Computed values

GGA-PBE run on BiSbSTe2, arsenic substituting for tellurium (As_Te) (next to 3 Sb) in a sheet, 12.5% As doping finished: theoretical E_LUMO − E_HOMO = 0.000 eV
GGA-PBE run on Ni2MgO4 (I41/a, tetragonal) finished: theoretical E_LUMO − E_HOMO = 0.000 eV
LAK run on MoWS4 (P-6m2, hexagonal), scandium substituting for tungsten (Sc_W), 1-in-4 replacement (remark: doubtful: the moment doesn't fit the electron count, so bands are partly filled on this k-mesh) finished: theoretical E_LUMO − E_HOMO = 0.000 eV
HSE06@PBE run on PdK2Cl4 (P4/mmm, tetragonal), neutral chlorine vacancy (V_Cl), calculated in a cell of 28 atoms finished: theoretical E_LUMO − E_HOMO = 1.845 eV, net spin magnetic moment per cell = 1 Bohr magnetons, maximum local spin moment = 0.589 Bohr magnetons
GGA-PBE run on Al2Ga3InAs6 (P3m1, trigonal), neutral arsenic vacancy (V_As) (site 4 of 6), calculated in a cell of 36 atoms finished: theoretical E_LUMO − E_HOMO = 0.000 eV
LAK run on Ga2InAs3 (P3m1, trigonal), neutral gallium-on-arsenic antisite (Ga_As) (next to 3 Ga and 1 In), calculated in a cell of 24 atoms finished: theoretical E_LUMO − E_HOMO = 0.000 eV
PBE0@PBE run on RbO3Cl (R3m, rhombohedral), neutral chlorine vacancy (V_Cl), calculated in a cell of 35 atoms finished: theoretical E_LUMO − E_HOMO = 4.122 eV, net spin magnetic moment per cell = 1 Bohr magnetons, maximum local spin moment = 0.265 Bohr magnetons
GGA-PBEsol run on PbS2 (Ibam, orthorhombic), antimony substituting for lead (Sb_Pb), +1% biaxial strain in the (100) plane, 1/8 doping finished: theoretical E_LUMO − E_HOMO = 0.000 eV